DFT results

FeRhIr2 [P4/mmm] | r²SCAN | absorption of a small sphere in water (400 to 700 nm): 7.3 μm²/μm³ | absorption of a small sphere in water (700 to 1350 nm): 2.1 μm²/μm³
CaZn2Ti2O7 [Imm2] | r²SCAN | shear modulus: 46.5 GPa | Young's modulus: 123 GPa | Poisson ratio: 0.32 | density: 4.45 g/cm³ | hydrostatic bulk modulus: 114 GPa | universal anisotropy index: 0.40
Tl3Zn2VF9 [P-3m1] | r2SCAN+U | formation energy: -2.44 eV per atom
YFe3Co2 [P6/mmm] | r²SCAN | unscreened plasma energy of free electrons: 4.52 eV | least unscreened plasma energy over polarisations: 4.20 eV | lowest plasmon: 8.26 eV | plasmonic quality −ε1/ε2 at 633 nm: 0.07 | sunlight absorbed by an opaque piece: 39 % | daylight through a 10 nm film: 21 %
BaCeGeO5 [C2/c] | r²SCAN | distance to the next conduction band: 0.00 eV | hole mass: 2.2 m_e | hole density of states mass: 7.3 m_e | effective density of valence states at 300 K: 5e+20 per cm³ | distance to the next valence band: 0.20 eV
LaCoRuP2 [I-4m2] | r²SCAN | mean Bader basin volume (La): 21.5 Å³ | mean Bader basin volume (Co): 11.5 Å³ | mean Bader basin volume (Ru): 15.9 Å³ | mean Bader basin volume (P): 17.9 Å³
SmNi4Si [Cmmm] | r²SCAN (remark: metallic, and in good metals electrons carry most of the heat) | electronic thermal conductivity by Wiedemann Franz at 300 K: 43 W/(m K) | bulk over shear modulus: 2.27 | longitudinal sound speed: 5.56 km/s | transverse sound speed: 2.93 km/s | mean sound speed: 3.28 km/s | Debye temperature: 409 K | minimum lattice thermal conductivity: 1.1 W/(m K)
Ca8Ga2Si [C2/m] | r²SCAN | magnetisation: 0.063 T | spin polarisation at Fermi level: 64 %